DFT results

formula  space group  functional  high-frequency dielectric constant ε_∞ (r2SCAN)  observed
orthorhombic KNaTe  #62  r2SCAN  4.00  -
tetragonal Mg2HgCdS4  #121  r2SCAN  5.01  -
orthorhombic MgGa2SiN4  #31  r2SCAN  4.70  -
Ga8BiAs7  F-43m  r2SCAN  14.00  -
TiSi2O6  C2/c  r2SCAN  3.39  -
PbSb2O6-type SrSb2O6  P-31m  r2SCAN  3.21  -
monoclinic K2CdSnO4  #13  r2SCAN  3.58  -
orthorhombic Sr2Sc2O5  #46  r2SCAN  3.72  -
YPS  Pnma  r2SCAN  10.72  -
orthorhombic tetraindium tritelluride  #58  r2SCAN  17.01  -
hexagonal Bi2Si3O9  #176  r2SCAN  3.37  -
monoclinic niobium(IV) oxide  #14  r2SCAN  10.69  NbO2 (low-temperature phase (distorted rutile), I41/a): electronic permittivity 7.2 (in the basal plane, 298 K, IR reflectance oscillator fit)
monoclinic BaSn3S4  #8  r2SCAN  9.32  -
rhombohedral thorium nitride fluoride  #166  r2SCAN  4.94  -
orthorhombic CdZn4Te4S  #44  r2SCAN  7.39  -
monoclinic ordered Ga0.75Al0.25N  #8  r2SCAN  5.07  -